Relaxed structures from a DFT study of Ag on Pt's site at the 1/2⟨110⟩ edge dislocation in Pt (Fm-3m)

They can include metastable forms and reference structures, such as a clean host or a free molecule. Learned potentials proposed many of the starting structures, and made any amorphous part.

The defect in the dipole's cell (AgPt743), relaxed in PBEsol with the first 504 atoms held:
744
Lattice="43.3988 0 0 0.072 27.0599 2.4003 0 0 9.6012" pbc="T T T"
Pt 17.412 1.173 0.75
Pt 43.316 1.232 0.742
Pt 14.518 1.335 0.722
Pt 2.809 1.381 0.715
Pt 5.726 1.518 0.681
Pt 11.602 1.488 0.688
Pt 8.665 1.58 0.66
Pt 23.445 7.534 0.747
Pt 37.28 7.6 0.739
Pt 20.682 7.667 0.737
Pt 40.041 7.738 0.734
Pt 17.937 7.819 0.743
Pt 42.781 7.883 0.747
Pt 20.296 1.009 0.775
Pt 40.439 1.08 0.767
Pt 26.212 7.436 0.76
Pt 28.977 7.391 0.767
Pt 31.743 7.41 0.764
Pt 34.511 7.485 0.752
Pt 2.082 8.025 0.79
Pt 15.229 7.973 0.779
Pt 12.57 8.113 0.848
Pt 4.732 8.146 0.865
Pt 9.952 8.165 0.94
Pt 7.347 8.165 0.953
Pt 4.16 3.632 1.438
Pt 13.181 3.594 1.448
Pt 7.147 3.736 1.368
Pt 10.206 3.72 1.379
Pt 38.896 3.206 1.547
Pt 18.976 3.287 1.53
Pt 16.093 3.446 1.497
Pt 41.762 3.354 1.523
Pt 1.244 3.5 1.489
Pt 21.845 3.13 1.555
Pt 27.621 9.682 1.561
Pt 30.361 9.668 1.561
Pt 33.1 9.714 1.558
Pt 24.885 9.754 1.558
Pt 35.837 9.81 1.553
Pt 22.155 9.873 1.556
Pt 38.565 9.943 1.554
Pt 19.439 10.027 1.564
Pt 41.279 10.098 1.567
Pt 16.738 10.197 1.588
Pt 0.58 10.257 1.594
Pt 3.273 10.402 1.622
Pt 14.047 10.358 1.616
Pt 5.969 10.489 1.647
Pt 11.354 10.469 1.641
Pt 19.589 16.937 1.589
Pt 41.15 17.002 1.604
Pt 0.471 17.15 1.611
Pt 16.879 17.1 1.604
Pt 14.154 17.236 1.605
Pt 3.203 17.269 1.608
Pt 5.941 17.346 1.603
Pt 11.42 17.329 1.602
Pt 8.681 17.368 1.6
Pt 8.66 10.507 1.666
Pt 8.688 5.866 1.974
Pt 5.533 5.843 2.118
Pt 2.531 5.758 2.249
Pt 11.842 5.82 2.151
Pt 20.533 5.422 2.327
Pt 37.377 5.354 2.34
Pt 40.203 5.492 2.32
Pt 17.694 5.571 2.301
Pt 43.044 5.632 2.295
Pt 14.817 5.712 2.26
Pt 4.418 26.31 2.348
Pt 28.963 5.125 2.381
Pt 31.757 5.147 2.376
Pt 26.166 5.177 2.37
Pt 34.561 5.232 2.36
Pt 23.356 5.284 2.35
Pt 23.561 12.097 2.366
Pt 20.851 12.245 2.371
Pt 37.163 12.164 2.366
Pt 39.872 12.318 2.374
Pt 18.147 12.415 2.383
Pt 42.578 12.48 2.388
Pt 1.885 12.632 2.4
Pt 15.444 12.582 2.395
Pt 4.597 12.744 2.408
Pt 12.735 12.714 2.404
Pt 7.311 12.796 2.412
Pt 10.022 12.786 2.411
Pt 18.365 19.305 2.425
Pt 15.608 19.448 2.42
Pt 42.407 19.356 2.429
Pt 1.774 19.486 2.419
Pt 4.543 19.587 2.405
Pt 7.31 19.64 2.396
Pt 10.076 19.632 2.397
Pt 12.842 19.562 2.407
Pt 18.806 25.957 2.397
Pt 42.058 26.018 2.387
Pt 15.921 26.121 2.374
Pt 1.537 26.17 2.368
Pt 13.036 26.275 2.353
Pt 1.36 1.307 3.129
Pt 15.967 1.255 3.136
Pt 13.063 1.415 3.107
Pt 4.264 1.453 3.1
Pt 10.136 1.548 3.07
Pt 7.193 1.566 3.065
Pt 35.895 7.538 3.145
Pt 22.062 7.597 3.141
Pt 19.306 7.742 3.137
Pt 38.662 7.667 3.135
Pt 41.415 7.81 3.138
Pt 18.854 1.091 3.163
Pt 41.877 1.156 3.155
Pt 27.594 7.406 3.165
Pt 30.36 7.392 3.167
Pt 33.126 7.441 3.159
Pt 24.828 7.48 3.154
Pt 16.577 7.897 3.157
Pt 0.738 7.955 3.165
Pt 13.893 8.047 3.209
Pt 3.413 8.092 3.224
Pt 19.528 14.634 3.18
Pt 41.202 14.703 3.189
Pt 16.824 14.803 3.191
Pt 0.512 14.858 3.198
Pt 14.113 14.948 3.196
Pt 3.228 14.984 3.2
Pt 11.395 15.045 3.199
Pt 5.949 15.063 3.201
Pt 8.673 15.086 3.201
Pt 17.132 21.625 3.233
Pt 0.288 21.669 3.225
Pt 3.105 21.793 3.205
Pt 14.31 21.76 3.21
Pt 5.91 21.883 3.187
Pt 8.705 21.911 3.182
Pt 11.502 21.864 3.191
Pt 6.042 8.174 3.312
Pt 11.258 8.158 3.294
Pt 8.649 8.152 3.365
Pt 5.642 3.694 3.805
Pt 8.679 3.743 3.753
Pt 11.704 3.664 3.817
Pt 20.412 3.208 3.944
Pt 40.328 3.28 3.936
Pt 17.537 3.367 3.915
Pt 43.2 3.428 3.908
Pt 14.642 3.522 3.876
Pt 2.696 3.568 3.866
Pt 23.274 3.057 3.967
Pt 37.467 3.132 3.958
Pt 26.252 9.711 3.96
Pt 28.991 9.667 3.962
Pt 31.731 9.684 3.96
Pt 23.519 9.808 3.956
Pt 34.469 9.757 3.956
Pt 20.795 9.947 3.958
Pt 37.202 9.873 3.952
Pt 39.924 10.019 3.959
Pt 18.087 10.111 3.975
Pt 42.631 10.178 3.98
Pt 1.927 10.334 4.009
Pt 15.392 10.281 4.002
Pt 12.701 10.422 4.028
Pt 4.62 10.455 4.034
Pt 18.236 17.021 3.999
Pt 42.508 17.078 4.01
Pt 1.836 17.214 4.011
Pt 15.518 17.173 4.006
Pt 4.572 17.314 4.006
Pt 12.788 17.289 4.004
Pt 7.311 17.365 4.002
Pt 10.051 17.356 4.001
Pt 18.685 23.761 4.029
Pt 42.165 23.816 4.018
Pt 15.818 23.917 4.005
Pt 1.624 23.961 3.997
Pt 4.471 24.086 3.977
Pt 12.964 24.055 3.982
Pt 7.304 24.162 3.959
Pt 10.127 24.151 3.961
Pt 7.317 10.505 4.061
Pt 10.005 10.495 4.056
Pt 7.119 5.864 4.41
Pt 10.266 5.852 4.442
Pt 4.008 5.808 4.603
Pt 13.348 5.773 4.622
Pt 21.946 5.351 4.739
Pt 38.789 5.422 4.731
Pt 19.116 5.496 4.715
Pt 16.263 5.643 4.684
Pt 41.62 5.563 4.709
Pt 1.079 5.698 4.677
Pt 11.596 26.341 4.74
Pt 5.856 26.368 4.736
Pt 8.725 26.417 4.723
Pt 27.565 5.142 4.778
Pt 24.762 5.225 4.761
Pt 33.158 5.183 4.77
Pt 35.968 5.289 4.751
Pt 22.205 12.166 4.768
Pt 38.518 12.239 4.769
Pt 19.498 12.329 4.777
Pt 41.225 12.399 4.781
Pt 16.796 12.501 4.79
Pt 0.532 12.559 4.795
Pt 3.24 12.694 4.805
Pt 14.09 12.654 4.8
Pt 5.954 12.777 4.811
Pt 8.666 12.799 4.812
Pt 11.379 12.758 4.808
Pt 0.39 19.424 4.825
Pt 16.989 19.379 4.824
Pt 3.159 19.541 4.813
Pt 14.225 19.51 4.814
Pt 5.927 19.62 4.8
Pt 8.693 19.644 4.795
Pt 11.458 19.604 4.801
Pt 20.248 25.875 4.81
Pt 40.621 25.941 4.799
Pt 17.364 26.039 4.785
Pt 0.098 26.094 4.778
Pt 2.978 26.243 4.759
Pt 14.478 26.2 4.764
Pt 43.316 1.232 5.543
Pt 14.518 1.335 5.522
Pt 2.809 1.381 5.516
Pt 5.725 1.518 5.482
Pt 11.602 1.488 5.488
Pt 8.665 1.58 5.461
Pt 23.445 7.534 5.547
Pt 37.28 7.6 5.54
Pt 20.682 7.667 5.538
Pt 40.041 7.738 5.535
Pt 17.937 7.819 5.544
Pt 42.781 7.883 5.548
Pt 20.296 1.009 5.575
Pt 40.439 1.08 5.568
Pt 17.412 1.173 5.55
Pt 26.212 7.436 5.561
Pt 28.977 7.391 5.568
Pt 31.743 7.41 5.564
Pt 34.511 7.485 5.552
Pt 2.082 8.025 5.591
Pt 15.229 7.973 5.579
Pt 12.57 8.113 5.649
Pt 20.88 14.547 5.573
Pt 39.849 14.621 5.582
Pt 18.177 14.72 5.586
Pt 42.556 14.782 5.594
Pt 1.869 14.926 5.6
Pt 15.47 14.881 5.594
Pt 4.588 15.03 5.601
Pt 12.755 15.003 5.598
Pt 7.311 15.082 5.602
Pt 10.034 15.073 5.6
Pt 18.548 21.551 5.645
Pt 42.275 21.6 5.635
Pt 1.698 21.734 5.615
Pt 15.719 21.695 5.622
Pt 4.509 21.844 5.595
Pt 12.904 21.818 5.6
Pt 7.308 21.906 5.583
Pt 10.102 21.896 5.585
Pt 4.732 8.146 5.665
Pt 9.952 8.165 5.741
Pt 7.347 8.165 5.753
Pt 4.16 3.632 6.238
Pt 13.181 3.594 6.249
Pt 7.147 3.735 6.168
Pt 10.206 3.72 6.18
Pt 38.896 3.205 6.348
Pt 18.976 3.287 6.331
Pt 16.093 3.446 6.298
Pt 41.762 3.354 6.324
Pt 1.244 3.5 6.29
Pt 21.845 3.13 6.356
Pt 27.621 9.682 6.362
Pt 30.361 9.668 6.362
Pt 33.1 9.714 6.358
Pt 24.885 9.754 6.358
Pt 35.837 9.81 6.354
Pt 22.155 9.873 6.356
Pt 38.565 9.943 6.354
Pt 19.439 10.027 6.365
Pt 41.279 10.098 6.368
Pt 16.738 10.197 6.388
Pt 0.58 10.257 6.395
Pt 3.273 10.402 6.422
Pt 14.048 10.358 6.416
Pt 5.969 10.489 6.448
Pt 11.354 10.469 6.441
Pt 19.589 16.937 6.389
Pt 41.15 17.002 6.404
Pt 0.471 17.15 6.412
Pt 16.879 17.1 6.404
Pt 14.154 17.236 6.406
Pt 3.203 17.269 6.409
Pt 5.941 17.346 6.404
Pt 11.42 17.329 6.403
Pt 8.681 17.368 6.401
Pt 17.25 23.84 6.417
Pt 0.196 23.89 6.408
Pt 3.049 24.027 6.387
Pt 14.389 23.989 6.393
Pt 5.89 24.133 6.367
Pt 11.543 24.111 6.371
Pt 8.715 24.169 6.358
Pt 8.66 10.507 6.466
Pt 8.688 5.866 6.775
Pt 5.533 5.843 6.918
Pt 2.531 5.758 7.05
Pt 11.842 5.82 6.951
Pt 20.533 5.422 7.128
Pt 37.377 5.354 7.141
Pt 40.203 5.492 7.121
Pt 17.694 5.571 7.102
Pt 43.044 5.632 7.095
Pt 14.817 5.712 7.061
Pt 4.418 26.31 7.148
Pt 7.292 26.408 7.126
Pt 10.159 26.393 7.129
Pt 28.963 5.125 7.181
Pt 31.757 5.147 7.177
Pt 26.166 5.177 7.171
Pt 34.561 5.232 7.161
Pt 23.356 5.284 7.151
Pt 23.561 12.097 7.166
Pt 20.851 12.245 7.172
Pt 37.163 12.164 7.166
Pt 39.872 12.318 7.175
Pt 18.147 12.415 7.183
Pt 42.578 12.48 7.188
Pt 1.885 12.632 7.2
Pt 15.444 12.582 7.196
Pt 4.597 12.744 7.208
Pt 12.735 12.714 7.205
Pt 7.311 12.796 7.213
Pt 10.022 12.786 7.211
Pt 18.365 19.305 7.225
Pt 15.608 19.448 7.22
Pt 42.407 19.356 7.229
Pt 1.774 19.486 7.22
Pt 4.543 19.587 7.206
Pt 7.31 19.64 7.197
Pt 10.076 19.632 7.197
Pt 12.842 19.562 7.208
Pt 18.806 25.957 7.197
Pt 42.058 26.018 7.188
Pt 15.921 26.121 7.175
Pt 1.537 26.17 7.169
Pt 13.036 26.275 7.153
Pt 1.36 1.307 7.93
Pt 15.967 1.255 7.937
Pt 13.063 1.415 7.907
Pt 4.264 1.453 7.901
Pt 10.136 1.548 7.87
Pt 7.193 1.566 7.866
Pt 35.895 7.538 7.946
Pt 22.062 7.597 7.942
Pt 19.306 7.742 7.938
Pt 38.662 7.667 7.936
Pt 41.415 7.81 7.938
Pt 18.854 1.091 7.963
Pt 41.877 1.156 7.956
Pt 27.594 7.406 7.965
Pt 30.36 7.392 7.967
Pt 33.126 7.441 7.959
Pt 24.828 7.48 7.954
Pt 16.577 7.897 7.957
Pt 0.738 7.955 7.966
Pt 13.893 8.047 8.01
Pt 3.413 8.092 8.025
Pt 19.528 14.634 7.98
Pt 41.202 14.703 7.989
Pt 16.824 14.803 7.991
Pt 0.512 14.858 7.998
Pt 14.113 14.948 7.997
Pt 3.228 14.984 8.001
Pt 11.395 15.045 7.999
Pt 5.949 15.063 8.002
Pt 8.673 15.086 8.002
Pt 17.132 21.625 8.033
Pt 0.288 21.669 8.025
Pt 3.105 21.793 8.005
Pt 14.31 21.76 8.011
Pt 5.91 21.883 7.988
Pt 8.705 21.911 7.982
Pt 11.502 21.864 7.991
Pt 6.042 8.174 8.112
Pt 11.258 8.158 8.095
Pt 8.649 8.152 8.166
Pt 5.642 3.694 8.605
Pt 8.679 3.743 8.554
Pt 11.704 3.664 8.617
Pt 20.412 3.208 8.744
Pt 40.328 3.28 8.737
Pt 17.537 3.367 8.716
Pt 43.2 3.428 8.709
Pt 14.642 3.523 8.676
Pt 2.696 3.568 8.667
Pt 23.274 3.057 8.768
Pt 37.467 3.132 8.758
Pt 26.252 9.711 8.76
Pt 28.991 9.667 8.763
Pt 31.731 9.684 8.761
Pt 23.519 9.808 8.757
Pt 34.469 9.757 8.756
Pt 20.795 9.947 8.759
Pt 37.202 9.873 8.753
Pt 39.924 10.019 8.759
Pt 18.087 10.111 8.775
Pt 42.631 10.178 8.78
Pt 1.927 10.334 8.809
Pt 15.392 10.281 8.803
Pt 12.701 10.422 8.828
Pt 4.62 10.455 8.834
Pt 18.236 17.021 8.799
Pt 42.508 17.078 8.81
Pt 1.836 17.214 8.811
Pt 15.518 17.173 8.807
Pt 4.572 17.314 8.806
Pt 12.788 17.289 8.805
Pt 7.311 17.365 8.802
Pt 10.051 17.356 8.802
Pt 18.685 23.761 8.83
Pt 42.165 23.816 8.819
Pt 15.818 23.917 8.805
Pt 1.624 23.961 8.798
Pt 4.471 24.086 8.777
Pt 12.964 24.055 8.782
Pt 7.304 24.162 8.76
Pt 10.127 24.151 8.762
Pt 7.317 10.505 8.862
Pt 10.005 10.495 8.857
Pt 7.119 5.864 9.211
Pt 10.266 5.852 9.242
Pt 4.008 5.808 9.403
Pt 13.348 5.773 9.423
Pt 21.946 5.351 9.539
Pt 38.789 5.422 9.531
Pt 19.116 5.496 9.516
Pt 16.263 5.643 9.485
Pt 41.62 5.563 9.51
Pt 1.079 5.698 9.477
Pt 11.596 26.341 9.541
Pt 5.856 26.368 9.536
Pt 8.725 26.417 9.523
Pt 27.565 5.142 9.578
Pt 24.762 5.225 9.562
Pt 33.158 5.183 9.57
Pt 35.968 5.289 9.551
Pt 22.205 12.166 9.569
Pt 38.518 12.239 9.57
Pt 19.498 12.329 9.577
Pt 41.225 12.399 9.581
Pt 16.796 12.501 9.59
Pt 0.532 12.559 9.595
Pt 3.24 12.694 9.605
Pt 14.09 12.654 9.601
Pt 5.954 12.777 9.611
Pt 8.666 12.799 9.613
Pt 11.379 12.758 9.609
Pt 0.39 19.424 9.626
Pt 16.989 19.379 9.625
Pt 3.159 19.541 9.613
Pt 14.225 19.51 9.614
Pt 5.927 19.62 9.6
Pt 8.693 19.644 9.596
Pt 11.458 19.604 9.602
Pt 20.248 25.875 9.61
Pt 40.621 25.941 9.599
Pt 17.364 26.039 9.586
Pt 0.098 26.094 9.578
Pt 2.978 26.243 9.559
Pt 14.478 26.2 9.565
Pt 20.88 14.547 10.374
Pt 39.849 14.621 10.383
Pt 18.177 14.72 10.386
Pt 42.556 14.782 10.395
Pt 1.869 14.926 10.4
Pt 15.47 14.881 10.395
Pt 4.588 15.03 10.401
Pt 12.755 15.003 10.398
Pt 7.311 15.082 10.402
Pt 10.034 15.073 10.401
Pt 18.548 21.551 10.445
Pt 42.275 21.6 10.436
Pt 1.698 21.734 10.415
Pt 15.719 21.695 10.422
Pt 4.509 21.844 10.396
Pt 12.904 21.818 10.4
Pt 7.308 21.906 10.383
Pt 10.102 21.896 10.385
Pt 17.25 23.84 11.217
Pt 0.196 23.89 11.208
Pt 3.049 24.027 11.188
Pt 14.389 23.989 11.194
Pt 5.89 24.133 11.167
Pt 11.543 24.111 11.171
Pt 8.715 24.169 11.158
Pt 7.292 26.408 11.927
Pt 10.159 26.393 11.93
Pt 28.937 0.622 0.83
Pt 26.057 0.712 0.819
Pt 31.805 0.657 0.82
Pt 23.178 0.849 0.795
Pt 34.686 0.782 0.804
Pt 37.564 0.927 0.786
Pt 27.67 16.536 1.513
Pt 30.36 16.52 1.509
Pt 24.976 16.623 1.539
Pt 33.058 16.566 1.53
Pt 27.539 2.891 1.596
Pt 30.363 2.868 1.601
Pt 33.192 2.94 1.585
Pt 24.7 2.99 1.577
Pt 36.037 3.06 1.566
Pt 35.75 16.691 1.555
Pt 22.285 16.768 1.564
Pt 38.444 16.844 1.583
Pt 29.04 18.867 2.215
Pt 31.648 18.837 2.26
Pt 26.433 18.882 2.283
Pt 34.267 18.936 2.335
Pt 29 11.947 2.363
Pt 26.278 11.995 2.364
Pt 31.725 11.964 2.363
Pt 34.448 12.04 2.363
Pt 23.79 19 2.362
Pt 21.098 19.149 2.409
Pt 36.939 19.068 2.395
Pt 39.658 19.211 2.425
Pt 24.589 25.636 2.45
Pt 36.3 25.714 2.433
Pt 21.691 25.793 2.423
Pt 39.182 25.865 2.41
Pt 27.499 25.52 2.49
Pt 30.461 25.459 2.491
Pt 33.404 25.582 2.464
Pt 27.503 0.648 3.224
Pt 30.369 0.622 3.223
Pt 33.24 0.711 3.211
Pt 24.619 0.776 3.21
Pt 21.736 0.929 3.187
Pt 36.125 0.853 3.198
Pt 39.002 1.004 3.178
Pt 27.651 14.248 3.155
Pt 30.364 14.229 3.154
Pt 24.939 14.33 3.159
Pt 33.08 14.278 3.158
Pt 35.791 14.391 3.164
Pt 22.231 14.466 3.168
Pt 38.497 14.541 3.176
Pt 40.861 21.53 3.246
Pt 22.832 21.332 3.293
Pt 35.141 21.27 3.311
Pt 38.022 21.391 3.269
Pt 19.968 21.475 3.259
Pt 25.776 21.223 3.373
Pt 32.152 21.17 3.469
Pt 28.888 21.161 3.601
Pt 29.019 16.517 3.907
Pt 31.708 16.525 3.925
Pt 26.323 16.571 3.927
Pt 34.404 16.621 3.942
Pt 26.122 2.932 3.988
Pt 28.951 2.867 4
Pt 31.775 2.895 3.994
Pt 34.613 2.996 3.976
Pt 23.631 16.69 3.951
Pt 37.096 16.765 3.969
Pt 20.939 16.852 3.978
Pt 39.795 16.923 3.996
Pt 39.297 23.668 4.043
Pt 33.5 23.39 4.123
Pt 24.468 23.457 4.106
Pt 36.417 23.524 4.076
Pt 21.566 23.602 4.062
Pt 27.421 23.33 4.167
Pt 30.497 23.269 4.164
Pt 27.739 18.857 4.643
Pt 30.341 18.867 4.605
Pt 25.117 18.934 4.727
Pt 32.953 18.872 4.698
Pt 30.36 5.127 4.78
Pt 30.363 11.947 4.763
Pt 24.918 12.039 4.765
Pt 27.639 11.963 4.763
Pt 33.087 11.995 4.763
Pt 35.806 12.097 4.764
Pt 35.598 18.999 4.772
Pt 22.451 19.073 4.79
Pt 38.293 19.139 4.815
Pt 19.737 19.228 4.822
Pt 41.029 19.284 4.83
Pt 23.137 25.716 4.839
Pt 37.743 25.791 4.824
Pt 28.987 25.45 4.881
Pt 31.929 25.497 4.867
Pt 26.044 25.566 4.873
Pt 34.853 25.642 4.851
Pt 28.939 0.619 5.63
Pt 26.069 0.705 5.615
Pt 31.799 0.654 5.62
Pt 34.676 0.777 5.602
Pt 23.18 0.851 5.598
Pt 37.562 0.928 5.588
Pt 29.008 14.229 5.555
Pt 31.722 14.245 5.558
Pt 26.294 14.281 5.556
Pt 34.436 14.329 5.561
Pt 23.584 14.391 5.563
Pt 37.144 14.463 5.57
Pt 24.291 21.273 5.731
Pt 36.591 21.329 5.693
Pt 21.4 21.403 5.677
Pt 39.442 21.461 5.659
Pt 33.689 21.214 5.768
Pt 27.262 21.183 5.87
Pt 30.51 21.163 5.939
Pt 27.669 16.534 6.314
Pt 30.362 16.517 6.31
Pt 24.975 16.622 6.338
Pt 33.059 16.568 6.334
Pt 27.54 2.89 6.396
Pt 30.362 2.869 6.399
Pt 33.19 2.938 6.385
Pt 24.701 2.991 6.378
Pt 36.037 3.061 6.367
Pt 35.751 16.69 6.355
Pt 22.285 16.768 6.364
Pt 38.444 16.844 6.384
Pt 20.124 23.681 6.445
Pt 40.732 23.742 6.431
Pt 32.004 23.32 6.542
Pt 25.935 23.397 6.548
Pt 23.015 23.53 6.487
Pt 34.963 23.459 6.505
Pt 37.859 23.598 6.462
Pt 28.947 23.277 6.573
Pt 29.042 18.855 7.007
Pt 31.643 18.85 7.045
Pt 26.431 18.879 7.091
Pt 34.267 18.932 7.144
Pt 29 11.945 7.163
Pt 26.278 11.995 7.164
Pt 31.726 11.963 7.163
Pt 34.448 12.041 7.164
Pt 23.79 19 7.164
Pt 36.937 19.069 7.199
Pt 21.1 19.15 7.21
Pt 39.656 19.212 7.226
Pt 36.296 25.717 7.239
Pt 21.691 25.795 7.226
Pt 39.183 25.867 7.212
Pt 27.527 25.494 7.281
Pt 30.456 25.465 7.266
Pt 24.592 25.642 7.258
Pt 33.381 25.563 7.259
Pt 30.369 0.623 8.031
Pt 27.506 0.654 8.024
Pt 33.236 0.712 8.009
Pt 24.625 0.774 8.006
Pt 21.737 0.928 7.987
Pt 36.119 0.851 7.994
Pt 39.001 1.003 7.978
Pt 27.649 14.243 7.955
Pt 30.365 14.224 7.955
Pt 24.937 14.33 7.96
Pt 33.081 14.28 7.96
Pt 35.791 14.393 7.965
Pt 22.231 14.466 7.969
Pt 38.497 14.54 7.976
Pt 40.861 21.53 8.046
Pt 22.842 21.335 8.101
Pt 35.122 21.273 8.13
Pt 38.016 21.393 8.075
Pt 19.969 21.475 8.058
Pt 25.798 21.226 8.206
Pt 32.115 21.182 8.222
Pt 28.905 21.156 8.314
Pt 29.012 16.503 8.707
Pt 31.711 16.527 8.722
Pt 26.322 16.573 8.727
Pt 34.404 16.628 8.744
Pt 26.122 2.934 8.787
Pt 28.952 2.869 8.802
Pt 31.775 2.896 8.794
Pt 34.613 2.997 8.775
Pt 23.63 16.69 8.751
Pt 37.096 16.766 8.77
Pt 20.938 16.852 8.778
Pt 39.795 16.923 8.796
Pt 39.298 23.669 8.844
Pt 33.472 23.387 8.928
Pt 24.476 23.46 8.915
Pt 36.41 23.526 8.881
Pt 21.565 23.602 8.863
Pt 27.457 23.322 8.973
Pt 30.481 23.282 8.964
Pt 30.337 18.831 9.397
Pt 27.744 18.865 9.445
Pt 25.117 18.933 9.529
Pt 32.938 18.891 9.503
Pt 30.36 5.127 9.582
Pt 30.363 11.946 9.564
Pt 24.918 12.04 9.566
Pt 27.638 11.961 9.564
Pt 33.087 11.995 9.564
Pt 35.806 12.098 9.565
Pt 35.592 19.001 9.574
Pt 22.45 19.073 9.591
Pt 38.293 19.139 9.615
Pt 19.736 19.227 9.621
Pt 41.03 19.283 9.63
Pt 34.838 25.639 9.646
Pt 23.139 25.716 9.64
Pt 37.741 25.79 9.623
Pt 28.996 25.456 9.693
Pt 31.914 25.497 9.674
Pt 26.062 25.563 9.667
Pt 29.008 14.227 10.357
Pt 31.721 14.246 10.358
Pt 26.294 14.281 10.356
Pt 34.437 14.33 10.361
Pt 23.584 14.392 10.364
Pt 37.145 14.464 10.37
Pt 24.297 21.273 10.53
Pt 36.587 21.328 10.488
Pt 21.392 21.402 10.474
Pt 39.447 21.46 10.457
Pt 33.632 21.225 10.57
Pt 27.369 21.189 10.691
Ag 30.494 21.145 10.754
Pt 20.122 23.681 11.245
Pt 40.734 23.742 11.231
Pt 25.952 23.387 11.333
Pt 23.013 23.525 11.282
Pt 34.955 23.455 11.297
Pt 37.86 23.594 11.257
Pt 28.947 23.309 11.408
Pt 32.007 23.335 11.361
